DFT results

When tetragonal niobium technetium silicide NbTc4Si3 in I4/mcm, #140 is calculated with r2SCAN, the E_f is -0.5 eV per atom.
We ran r²SCAN+rVV10 on MgGe3Se4 in R3m and found that its bulk modulus B is 48 GPa.
We ran HSE06 on cubic beryllium cobalt oxide BeCo2O4 in Fd-3m, #227 (temperature: 300) and found that its κph at 300 K along the most thermally conductive direction, from the BTE at the HSE06 level is 75.90 W/m-K, its mean phonon thermal conductivity κph at 300 K for isotopically pure material (Boltzmann transport, HSE06) is 76.03 W/m-K, its four-phonon scattering fraction for heat-carrying phonons at 300 K (BTE, HSE06) is 1.9 %, its Λ at κ_cum/κL = 0.5 (HSE06 phonon BTE, 300 K) is 109.9 nm, its lattice thermal conductivity along the a axis at 300 K from the Boltzmann transport equation with HSE06 is 75.90 W/m-K and its bb component of the lattice thermal conductivity tensor at 300 K (BTE with HSE06 force constants) is 75.90 W/m-K.
When trigonal nickel palladium platinum oxide Ni3PdPt2O9 in P-3, #147 is calculated with Meep, on r²SCAN+U with the gap of HSE06 (remark: a lower bound), the wire-grid polarizer extinction ratio at 248 nm is 66.1 dB.
When rhombohedral Sb2TeS2 in R-3m, #166 is calculated with r²SCAN+rVV10, the mass density is 5.36 g/cm³ and the cohesive energy (E_coh) is 3.00 eV per atom.
When orthorhombic ZnAlAsTe in Pmn2_1, #31 is calculated with r2SCAN, the E_f is -0.6 eV per atom.
When triclinic HgSi2O5 in P-1, #2 is calculated with r²SCAN0, the theoretical E_gap is 6.3 eV.
When tetragonal gallium germanide GaGe2 in I4_1/amd, #141 is calculated with r²SCAN, from the Fermi surface, the average Drude plasma frequency is 4.66 eV.
When the (110) facet of zinc selenide ZnSe is calculated with r²SCAN+rVV10, the ionization potential is 6.0 eV. In experiments on the (110) surface of ZnSe (F-43m), the ionisation energy is 6.82 eV ((110) face, photothreshold).
We ran strained cells' stresses (r²SCAN) on rhombohedral strontium zirconium nitride SrZrN2 in R-3m, #166 (temperature: 300, bands: hse06, carriers: electrons, doping: 19) and found that its longitudinal modulus CL as entered in AMSET is 318 GPa.
When FeB-type ZrGe is calculated with r2SCAN, the current spin polarization P (majority minus minority) is 0.00 %, the smallest principal plasma frequency is 2.31 eV, the maximum plasma frequency over all directions is 2.46 eV, the bulk resistivity times mean free path, ρ0λ is 45.1 10⁻¹⁶ Ω m², the best-axis ρλ product is 43.8 10⁻¹⁶ Ω m² and the worst-axis ρλ product is 47.1 10⁻¹⁶ Ω m².
When hexagonal protactinium cobalt germanide PaCoGe in P6_3mc, #186 is calculated with r2SCAN, the mass density is 11.26 g/cm³ and the cohesive energy (E_coh) is 5.53 eV per atom.